First-principles data

PBE gives hP12-WB2 (space group P63/mmc) (+1% biaxial strain in the (10-10) plane) a cell parameter along the c axis of 14.21 Å, a density of 12.12 g cm⁻³, an avg. NN distance rNN of 1.942 Å, a shortest B–neighbor distance in the first coordination shell of 1.736 Å, a distance from B to its farthest first-shell neighbor of 1.864 Å and a strain perpendicular to the (10-10) plane of -0.542 %. In the lab, unstrained WB2 (hexagonal) shows a density of 12.75 g/cm³. In the lab, unstrained WB2 (hexagonal, P63/mmc) shows a = 2.983, c = 13.879 Å.

PBEsol predicts that In2GaAlP4 (space group I-4) (-1% biaxial strain in the (100) plane) has a cell parameter along the c axis of 11.16 Å, a density of 4.168 g cm⁻³, an avg. NN distance rNN of 2.400 Å, a shortest Ga–neighbor distance in the first coordination shell of 2.355 Å, a distance from Ga to its farthest first-shell neighbor of 2.356 Å and a strain perpendicular to the (100) plane of 1.026 %.